We ran DFT-r2SCAN on intermetallic TaNi₂Pd (#139) and found that its G is 94.8 GPa, its E-modulus is 251 GPa, its Poisson's ratio ν is 0.32, its density is 12.8 g/cm3, its modulus of hydrostatic compression is 236 GPa and its universal elastic anisotropy index is 0.58. When MgZnF4 (Pnc2) is calculated with DFT-r2SCAN, the G is 43.5 GPa, the E-modulus is 115 GPa, the Poisson's ratio ν is 0.32, the density is 4.16 g/cm3, the modulus of hydrostatic compression is 106 GPa and the universal elastic anisotropy index is 0.44. When KCeCl5 (C2/c) is calculated with r2SCAN+rVV10, the G is 6.4 GPa, the E-modulus is 16.2 GPa, the Poisson's ratio ν is 0.26, the density is 2.78 g/cm3, the modulus of hydrostatic compression is 5.9 GPa and the universal elastic anisotropy index is 5.6. When Sr₂ZnSi₃ (strontium zinc silicide) (#69) is calculated with DFT-r2SCAN, the G is 48.4 GPa, the E-modulus is 115 GPa, the Poisson's ratio ν is 0.19, the density is 3.89 g/cm3, the modulus of hydrostatic compression is 60.1 GPa and the universal elastic anisotropy index is 0.23. We ran DFT-r2SCAN on Y5Sc4Ga4 (I4/m) and found that its G is 22.6 GPa, its E-modulus is 60.1 GPa, its Poisson's ratio ν is 0.33, its density is 4.69 g/cm3, its modulus of hydrostatic compression is 56.9 GPa and its universal elastic anisotropy index is 11. When intermetallic Y₂RhGa₂ (#12) is calculated with DFT-r2SCAN, the G is 42.1 GPa, the E-modulus is 109 GPa, the Poisson's ratio ν is 0.29, the density is 6.61 g/cm3, the modulus of hydrostatic compression is 87.7 GPa and the universal elastic anisotropy index is 0.60. We ran DFT-r2SCAN on Ti2NiRu (P4/mmm) and found that its G is 76.7 GPa, its E-modulus is 203 GPa, its Poisson's ratio ν is 0.32, its density is 7.59 g/cm3, its modulus of hydrostatic compression is 193 GPa and its universal elastic anisotropy index is 0.15. We ran DFT-r2SCAN on YRu₄As₁₂ (yttrium ruthenium arsenide) (#204) and found that its G is 76.2 GPa, its E-modulus is 193 GPa, its Poisson's ratio ν is 0.27, its density is 7.48 g/cm3, its modulus of hydrostatic compression is 137 GPa and its universal elastic anisotropy index is 0.05. When Y₂BiFeO₇ (yttrium bismuth iron oxide) (#74) is calculated with r2SCAN+U, the G is 89.2 GPa, the E-modulus is 228 GPa, the Poisson's ratio ν is 0.28, the density is 6.55 g/cm3, the modulus of hydrostatic compression is 171 GPa and the universal elastic anisotropy index is 0.10. When Na₂Ti₃Cl₈ (sodium titanium chloride) (#12) is calculated with r2SCAN+U, the G is 9.9 GPa, the E-modulus is 26.2 GPa, the Poisson's ratio ν is 0.32, the density is 2.47 g/cm3, the modulus of hydrostatic compression is 24.7 GPa and the universal elastic anisotropy index is 0.84. We ran DFT-r2SCAN on intermetallic Mg₅Cu₄Zn (#123) and found that its G is 39.8 GPa, its E-modulus is 101 GPa, its Poisson's ratio ν is 0.27, its density is 4.70 g/cm3, its modulus of hydrostatic compression is 72.3 GPa and its universal elastic anisotropy index is 2.8. We ran r2SCAN+rVV10 on AgScSn₂Te₄ (silver scandium tin telluride) (#10) and found that its G is 25.2 GPa, its E-modulus is 65.4 GPa, its Poisson's ratio ν is 0.29, its density is 6.47 g/cm3, its modulus of hydrostatic compression is 53.1 GPa and its universal elastic anisotropy index is 1.1. We ran DFT-r2SCAN on Ti₂ZnO (titanium zinc oxide) (#63) and found that its G is 85.8 GPa, its E-modulus is 218 GPa, its Poisson's ratio ν is 0.27, its density is 5.88 g/cm3, its modulus of hydrostatic compression is 157 GPa and its universal elastic anisotropy index is 0.41. When LiYCu2P2 (P-3m1) is calculated with DFT-r2SCAN, the G is 61.9 GPa, the E-modulus is 152 GPa, the Poisson's ratio ν is 0.23, the density is 5.27 g/cm3, the modulus of hydrostatic compression is 89.1 GPa and the universal elastic anisotropy index is 1.4. We ran DFT-r2SCAN on intermetallic ScPt₂In₂ (#59) and found that its G is 37.3 GPa, its E-modulus is 101 GPa, its Poisson's ratio ν is 0.36, its density is 11 g/cm3, its modulus of hydrostatic compression is 119 GPa and its universal elastic anisotropy index is 0.24. When β-Ti3Au (Pm-3n) is calculated with DFT-r2SCAN, the G is 76.7 GPa, the E-modulus is 196 GPa, the Poisson's ratio ν is 0.28, the density is 8.61 g/cm3, the modulus of hydrostatic compression is 147 GPa and the universal elastic anisotropy index is 0.07. When PbBrCl (#62) is calculated with r2SCAN+rVV10, the G is 15.8 GPa, the E-modulus is 41.3 GPa, the Poisson's ratio ν is 0.31, the density is 6.58 g/cm3, the modulus of hydrostatic compression is 35.6 GPa and the universal elastic anisotropy index is 0.55. When Bi₂OS₂ (#36) is calculated with DFT-r2SCAN, the G is 22.5 GPa, the E-modulus is 58.1 GPa, the Poisson's ratio ν is 0.29, the density is 7.28 g/cm3, the modulus of hydrostatic compression is 45.1 GPa and the universal elastic anisotropy index is 1.6. When intermetallic Ba₆Sr₂RhPd (#225) is calculated with DFT-r2SCAN, the G is 9.3 GPa, the E-modulus is 23.0 GPa, the Poisson's ratio ν is 0.24, the density is 3.98 g/cm3, the modulus of hydrostatic compression is 14.9 GPa and the universal elastic anisotropy index is 0.03. When Tl2Hg3Te4 (C2/c) is calculated with r2SCAN+rVV10, the G is 12.6 GPa, the E-modulus is 32.3 GPa, the Poisson's ratio ν is 0.28, the density is 8.72 g/cm3, the modulus of hydrostatic compression is 23.1 GPa and the universal elastic anisotropy index is 1.1. When ScCu4Ag (F-43m) is calculated with DFT-r2SCAN, the G is 51.5 GPa, the E-modulus is 137 GPa, the Poisson's ratio ν is 0.33, the density is 8.13 g/cm3, the modulus of hydrostatic compression is 132 GPa and the universal elastic anisotropy index is 0.02. We ran DFT-r2SCAN on Cs₃Ca₂F₇ (cesium calcium fluoride) (#139) and found that its G is 20.0 GPa, its E-modulus is 51.9 GPa, its Poisson's ratio ν is 0.30, its density is 4.19 g/cm3, its modulus of hydrostatic compression is 42.9 GPa and its universal elastic anisotropy index is 0.95. We ran DFT-r2SCAN on intermetallic Hf₅NiSn₃ (#193) and found that its G is 64.9 GPa, its E-modulus is 166 GPa, its Poisson's ratio ν is 0.28, its density is 11.9 g/cm3, its modulus of hydrostatic compression is 126 GPa and its universal elastic anisotropy index is 0.07. When HfZr₄N₄ (hafnium zirconium nitride) (#87) is calculated with DFT-r2SCAN, the G is 123 GPa, the E-modulus is 312 GPa, the Poisson's ratio ν is 0.27, the density is 8.29 g/cm3, the modulus of hydrostatic compression is 223 GPa and the universal elastic anisotropy index is 0.10.